DFT results

rhombohedral Gd3Y3Fe23 (space group R3m); r²SCAN; density 7.53 g/cm3; formation energy ΔE_cp relative to the most competing phases -4 meV/atom; cohesive energy 4.56 eV atom⁻¹; density of states at the Fermi level 0.35 per eV per atom
β-niobium subnitride (space group P-31m); r²SCAN; density 8.21 g/cm3; formation energy ΔE_cp relative to the most competing phases -106 meV/atom; cohesive energy 6.94 eV atom⁻¹; density of states at the Fermi level 0.37 per eV per atom; vs experimental value: Nb2N (phase not stated): density = 8.08 g/cm³
orthorhombic NbMoB (space group Cmcm); r²SCAN; density 8.55 g/cm3; formation energy ΔE_cp relative to the most competing phases 180 meV/atom; cohesive energy 6.50 eV atom⁻¹; density of states at the Fermi level 0.29 per eV per atom
orthorhombic perovskite CaVO3; r2SCAN+U; density 4.29 g/cm3; formation energy ΔE_cp relative to the most competing phases -3 meV/atom; vs experimental value: density = 4.291 g/cm³ (perovskite type, X-ray cell volume)
rhombohedral Ba2PrSbO6 (space group R-3); r²SCAN; density 6.57 g/cm3; formation energy ΔE_cp relative to the most competing phases -82 meV/atom; vs experimental value: Ba2PrSbO6 (Fm-3m): density = 6.676 g/cm³
cubic tantalum monosulfide (space group Fm-3m); r²SCAN; density 11.26 g/cm3; cohesive energy 5.66 eV atom⁻¹; density of states at the Fermi level 0.803 per eV per atom; vs experimental value: TaS (phase not stated): density = 9.2 g/cm³
rock-salt vanadium(IV) carbide (space group Fm-3m); r²SCAN; density 5.87 g/cm3; formation energy ΔE_cp relative to the most competing phases 73 meV/atom; cohesive energy 6.67 eV atom⁻¹; density of states at the Fermi level 0.54 per eV per atom; vs experimental value: density = 5.77 g/cm³ (face-centred cubic), cohesive energy = 7.315 eV per atom (NaCl type)
Gd2Be2GeO7 (space group P-421m); r²SCAN; density 6.37 g/cm3; formation energy ΔE_cp relative to the most competing phases -28 meV/atom; cohesive energy 6.34 eV atom⁻¹